DFT results

Q: What does HSE06-D3(BJ)//r²SCAN+rVV10 give for the reaction N-H* + Ru(EtCp)2 → N-Ru(EtCp)* + EtCpH (Ru(EtCp)2 = bis(ethylcyclopentadienyl)ruthenium) at a full inhibitor layer of acetic acid (bound by AcOH + NH2* → C2H3O2* + NH3; 4.3 per nm²), less one molecule per cell, on amorphous Si₃N₄ with 4.3×10¹⁴ cm⁻² NH₂ and 4.3×10¹⁴ cm⁻² NH (1.16 nm² cell) (remark: not checked against measurements; a spectator ligand has slipped on or left its metal; an unconfirmed saddle; its edge-sharing tetrahedra may be unusually reactive; one patch of a glass that a learned potential made; the slab has a lower form)?
A: The ETS relative to the separated reactants is 2.49 eV, the Ea from the adsorbed state is 3.47 eV and the increase in TS energy caused by the inhibitor, relative to the uninhibited surface, each at its best site is 0.82 eV.

Q: What does rev-vdW-DF2//r²SCAN+rVV10 give for the reaction O-[C3H9Si]* + MoO2Cl2 → O-MoO2Cl* + [C3H9Si]Cl at a full inhibitor layer of (diethylamino)trimethylsilane (bound by SiMe3(NEt2) + H* → SiC3H9* + C4H11N; 2.8 per nm²), less one molecule per cell, on amorphous SiO₂ with 4.1 OH/nm² (1.45 nm² cell) (remark: not checked against measurements; one patch of a glass that a learned potential made; the slab has a lower form)?
A: The ETS relative to the separated reactants is 1.13 eV, the Ea from the adsorbed state is 1.54 eV, the reaction energy with the products still adsorbed, referenced to the separated reactants is -0.19 eV and the ΔE_rxn (separated reactants → separated products) is 0.34 eV.

Task: estimate the optB88-vdW//r²SCAN+rVV10 result for the reaction [C2H2N3]H* + HfCp(NMe2)3 → [C2H2N3]Hf(C5H5)(NMe2)2* + HNMe2 (HfCp(NMe2)3 = (cyclopentadienyl)tris(dimethylamido)hafnium) at a full inhibitor layer of 1,2,4-triazole (bound by triazole → C2H3N3*; 3.8 per nm²) on Ru(0001) (clean surface) (1.57 nm² cell) (remark: not checked against measurements).
Answer: ETS relative to the separated reactants 0.67 eV, Ea from the adsorbed state 1.76 eV, reaction energy with the products still adsorbed, referenced to the separated reactants -0.09 eV and ΔE_rxn (separated reactants → separated products) 0.42 eV

Task: estimate the optB88-vdW//r²SCAN+rVV10 result for the reaction Hf(MeCp)2Me(OMe) → Hf(MeCp)2(OMe)* + Me* (Hf(MeCp)2Me(OMe) = methoxo(methyl)bis(methylcyclopentadienyl)hafnium) at a full inhibitor layer of 3-hexyne (bound by hexyne → C6H9* + ½ H2; 3.4 per nm²), less one molecule per cell, on W(110) (clean surface) (1.48 nm² cell) (remark: not checked against measurements; from a constrained structure, not a true saddle).
Answer: ETS relative to the separated reactants 1.10 eV, Ea from the adsorbed state 2.26 eV and increase in TS energy caused by the inhibitor, relative to the uninhibited surface, each at its best site 3.51 eV

Task: estimate the ωB97M-V//r²SCAN+rVV10 result for the reaction benzotriazole → C6H4N3* + H* (by N-H scission) on amorphous Al₂O₃ with 7.2 OH/nm² (1.11 nm² cell) (remark: r2SCAN+rVV10 missed its lab check on barriers; a higher saddle may lie on the way; one patch of a glass that a learned potential made; other bonds change too; the slab has a lower form).
Answer: ETS relative to the separated reactants -0.95 eV